Compound	Symmetry	Case	Method	Remark	Result
Ta2W2S7Te	P3m1	Nb dopant on a W site (next to 3 S and 3 Te), 1/8 substitution	r2SCAN+D3(BJ)	-	lattice parameter a 3.300 Å; c-axis lattice parameter 25.01 Å; ⟨d⟩ from the doped site to its 6 NNs 2.589 Å; atomic volume change ΔΩ/Ω0 0.580 %
TaVSi2As2	P4mm	-	r2SCAN meta-GGA	-	lattice parameter a 3.446 Å; c-axis lattice parameter 7.670 Å
HgSbTeI	Cm	In substituting for Hg, 1 in 6	r2SCAN meta-GGA	-	lattice parameter a 12.29 Å; b lattice parameter 4.443 Å; c-axis lattice parameter 5.317 Å; ⟨d⟩ from the doped site to its 2 NNs 2.836 Å; atomic volume change ΔΩ/Ω0 -1.065 %
SrCaBi6	P4/mmm	Ge dopant on a Bi site (next to 8 Bi and 4 Sr), 1/24 substitution	r2SCAN meta-GGA	-	lattice parameter a 4.940 Å; c-axis lattice parameter 10.29 Å; ⟨d⟩ from the doped site to its 12 NNs 3.590 Å; atomic volume change ΔΩ/Ω0 -0.309 %
Ag3PSe4	Pmn2_1	Nb dopant on an Ag site (site 2 of 2), 1/12 substitution	GGA-PBEsol	-	lattice parameter a 7.863 Å; b lattice parameter 7.217 Å; c-axis lattice parameter 6.798 Å; ⟨d⟩ from the doped site to its 6 NNs 2.757 Å; atomic volume change ΔΩ/Ω0 3.535 %
CrPd4Au4	I4/mmm	-	r2SCAN meta-GGA	not the ground state	lattice parameter a 8.542 Å; c-axis lattice parameter 3.949 Å; density ρ 14.59 g/cm3; avg. NN distance rNN 2.793 Å; minimum nearest-neighbour distance 2.792 Å
Al2WO6	P-31m	-	r2SCAN meta-GGA	-	lattice parameter a 4.758 Å; c-axis lattice parameter 4.279 Å
Ga2Al5P5As2	Cm	-	GGA-PBEsol	-	lattice parameter a 17.00 Å; b lattice parameter 3.908 Å; c-axis lattice parameter 9.559 Å
SrLa2Ag	P4mm	-	r2SCAN meta-GGA	-	lattice parameter a 3.837 Å; c-axis lattice parameter 9.566 Å
MnHfF6	Fm-3m	-	r2SCAN meta-GGA	-	lattice parameter a 8.209 Å
Y2GaSnGe	P2_1/m	Cd dopant on a Ga site, 1/6 substitution	r2SCAN meta-GGA	-	lattice parameter a 4.251 Å; b lattice parameter 8.671 Å; c-axis lattice parameter 6.375 Å; ⟨d⟩ from the doped site to its 9 NNs 3.042 Å; atomic volume change ΔΩ/Ω0 1.165 %
Li2CuO2	C2/m	-	r2SCAN meta-GGA	-	lattice parameter a 6.314 Å; b lattice parameter 2.824 Å; c-axis lattice parameter 5.254 Å
Ba2HfO4	I4/mmm	-	r2SCAN meta-GGA	-	lattice parameter a 4.166 Å; c-axis lattice parameter 13.48 Å; density ρ 7.339 g/cm3; avg. NN distance rNN 2.250 Å; minimum nearest-neighbour distance 2.083 Å
ZnSiO3 (zinc metasilicate)	Ibam	Te dopant on a Zn site, 1/8 substitution	HSE06 hybrid DFT	-	lattice parameter a 9.771 Å; b lattice parameter 10.24 Å; c-axis lattice parameter 5.518 Å; ⟨d⟩ from the doped site to its 4 NNs 2.226 Å; atomic volume change ΔΩ/Ω0 -1.474 %
tetragonal lanthanum vanadate	-	W dopant on a vanadium site, 1/6 substitution	r2SCAN meta-GGA	-	lattice parameter a 7.487 Å; c-axis lattice parameter 6.598 Å; ⟨d⟩ from the doped site to its 4 NNs 1.776 Å; atomic volume change ΔΩ/Ω0 1.371 %
Cd2HgS2Te	I-4m2	Sb substituting for Te, 1 in 5	r2SCAN meta-GGA	-	lattice parameter a 4.312 Å; c-axis lattice parameter 18.47 Å; ⟨d⟩ from the doped site to its 4 NNs 2.756 Å; atomic volume change ΔΩ/Ω0 -0.034 %